Calculated properties

harmonic transition-state theory on rev-vdW-DF2 gives CH3CHCHC(ads) → CH2CHCHC(ads) + H(ads) on Al/Cu-terminated θ-CuAl2(101) (remark: this method missed its lab check on barriers) a log10 of the forward rate constant in s⁻¹ (200 °C) of 0.8, a log10 of the forward rate constant in s⁻¹ (300 °C) of 2.9 and a log10 of the forward rate constant in s⁻¹ (400 °C) of 4.4.
harmonic transition-state theory on optB88-vdW//rev-vdW-DF2 predicts that the reaction HI* + O* → OH* + I* on Si-terminated Mo5Si3(110) (remark: the same calculation in rev-vdW-DF2 missed its lab check on barriers) has a log10 of the forward rate constant in s⁻¹ (200 °C, per site at unit coverages) of 10.1, a log10 of the forward rate constant in s⁻¹ (300 °C, per site at unit coverages) of 10.6, a log10 of the forward rate constant in s⁻¹ (400 °C, per site at unit coverages) of 10.9 and a log10 of the backward rate constant in s⁻¹ (300 °C, per site at unit coverages) of 0.2.
harmonic transition-state theory on rev-vdW-DF2 gives Ir(CH2CHCH2)(CO)3* dissociation into Ir(CO)3* and CH2CHCH2* on Ir(100) (remark: this method missed its lab check on barriers; it probably has a faster way to split) a log10 of the forward rate constant in s⁻¹ (200 °C) of 9.2, a log10 of the forward rate constant in s⁻¹ (300 °C) of 9.9, a log10 of the forward rate constant in s⁻¹ (400 °C) of 10.4, a log10 of the backward rate constant in s⁻¹ (300 °C, per site at unit coverages) of 4.9 and a log10 of the reaction probability per collision from the gas (300 °C) of 0.0.
harmonic transition-state theory on r2SCAN+rVV10//rev-vdW-DF2 gives the reaction WOF4* + Si* → WOF3* + SiF* on Si-terminated tetragonal WSi2(112) precovered with 12.9 O per nm² (1.24 nm² cell) (remark: the same calculation in rev-vdW-DF2 missed its lab check on clean surfaces' barriers; the surface itself rearranges; it may split as it lands; the layer rearranges into a higher form than its reference, and a lower one may exist; the barrier may be too high, as the path starts above the reactants' lowest state; may include a further rebuilding of the surface) a log10 of the forward rate constant in s⁻¹ (200 °C, per site at unit coverages) of -16.5, a log10 of the forward rate constant in s⁻¹ (300 °C, per site at unit coverages) of -11.3 and a log10 of the forward rate constant in s⁻¹ (400 °C, per site at unit coverages) of -7.7.
harmonic transition-state theory on optB88-vdW//rev-vdW-DF2 gives *Ti(CH3)Cl3 → *Ti(CH3)Cl2 + *Cl on the Si/Ti-terminated Ti5Si3(0001) facet (remark: the same calculation in rev-vdW-DF2 missed its lab check on barriers; the program warned about an electronic state; it probably has a faster way to split) a log10 of the forward rate constant in s⁻¹ (200 °C) of 11.5, a log10 of the forward rate constant in s⁻¹ (300 °C) of 11.7, a log10 of the forward rate constant in s⁻¹ (400 °C) of 11.9, a log10 of the backward rate constant in s⁻¹ (300 °C, per site at unit coverages) of -4.7 and a log10 of the reaction probability per collision from the gas (300 °C) of 0.0.
harmonic transition-state theory on rev-vdW-DF2 gives the reaction RuCl2(CO)3* → RuCl(CO)3* + Cl* on Ru(0001) precovered with 15.7 Zn per nm² (1.02 nm² cell) (remark: this method missed its lab check on clean surfaces' barriers; it may split as it lands; may be too fast, as any rise to the separated fragments isn't counted) a log10 of the forward rate constant in s⁻¹ (200 °C) of 12.3, a log10 of the forward rate constant in s⁻¹ (300 °C) of 12.4 and a log10 of the forward rate constant in s⁻¹ (400 °C) of 12.5.
harmonic transition-state theory on optB88-vdW//rev-vdW-DF2 predicts that the reaction MoO2(acac)2* → MoO(acac)2* + O* on Mo(321) (acac: acetylacetonate) (remark: the same calculation in rev-vdW-DF2 missed its lab check on barriers; the barrier may be far too high, as the path may not begin at the reactant's lowest pose) has a log10 of the forward rate constant in s⁻¹ (200 °C) of 6.6, a log10 of the forward rate constant in s⁻¹ (300 °C) of 7.9, a log10 of the forward rate constant in s⁻¹ (400 °C) of 8.8 and a log10 of the backward rate constant in s⁻¹ (300 °C, per site at unit coverages) of -2.1.
harmonic transition-state theory on RPBE//rev-vdW-DF2 predicts that the reaction SiH3CH3* → CH3* + SiH3* on the Co/Si termination of CoSi(100) precovered by iPr-amd at 1.3 per nm² (1.56 nm² cell, iPr-amd: N,N'-diisopropylacetamidinate) (remark: it may split as it lands; the barrier may be too high, as the path starts above the reactants' lowest state) has a log10 of the forward rate constant in s⁻¹ (200 °C) of -0.3, a log10 of the forward rate constant in s⁻¹ (300 °C) of 1.9 and a log10 of the forward rate constant in s⁻¹ (400 °C) of 3.4.
harmonic transition-state theory on r2SCAN+rVV10//rev-vdW-DF2 predicts that the reaction TiCpCl3* → TiCpCl2* + Cl* on Al-terminated Al3Ti(110) precovered with 2.9 CH3CH(CH2)CH3 per nm² (A = 1.4 nm²) (remark: the same calculation in rev-vdW-DF2 missed its lab check on clean surfaces' barriers; the program warned about an electronic state; the layer rearranges into a higher form than its reference, and a lower one may exist; the search may have missed a lower arrangement of the layer; may be too fast, as any rise to the separated fragments isn't counted) has a log10 of the forward rate constant in s⁻¹ (200 °C) of 8.7, a log10 of the forward rate constant in s⁻¹ (300 °C) of 9.1 and a log10 of the forward rate constant in s⁻¹ (400 °C) of 9.4.
harmonic transition-state theory on RPBE//rev-vdW-DF2 gives the elementary step CH3Cl* → CH3* + Cl* on the Al/Cu-terminated η2-CuAl(001) surface, with cell axes ordered b < c < a a log10 of the forward rate constant in s⁻¹ (200 °C) of 7.1, a log10 of the forward rate constant in s⁻¹ (300 °C) of 8.1, a log10 of the forward rate constant in s⁻¹ (400 °C) of 8.8, a log10 of the backward rate constant in s⁻¹ (300 °C, per site at unit coverages) of -11.5 and a log10 of the reaction probability per collision from the gas (300 °C) of -7.2.
harmonic transition-state theory on r2SCAN+rVV10//rev-vdW-DF2 gives H abstraction from CH3CH2OH* forming CH2CH2OH* and H* on Rh(111) functionalized with 1.9 acac per nm² (1.57 nm² cell, acac: acetylacetonate) (remark: the same calculation in rev-vdW-DF2 missed its lab check on clean surfaces' barriers; the slab's lower magnetic state isn't used) a log10 of the forward rate constant in s⁻¹ (200 °C) of 6.0, a log10 of the forward rate constant in s⁻¹ (300 °C) of 7.0, a log10 of the forward rate constant in s⁻¹ (400 °C) of 7.7 and a log10 of the backward rate constant in s⁻¹ (300 °C, per site at unit coverages) of 6.4.
harmonic transition-state theory on r2SCAN+rVV10//rev-vdW-DF2 predicts that the reaction SiH3Cl* → SiH2Cl* + H* on Si-terminated IrSi(011) (axes b < a < c) precovered with 19.1 Ir per nm² (1.57 nm² cell) (remark: the same calculation in rev-vdW-DF2 missed its lab check on clean surfaces' barriers; it may split as it lands; the saddle is mainly another motion than the bond's breaking) has a log10 of the forward rate constant in s⁻¹ (200 °C) of 10.9, a log10 of the forward rate constant in s⁻¹ (300 °C) of 11.1 and a log10 of the forward rate constant in s⁻¹ (400 °C) of 11.2.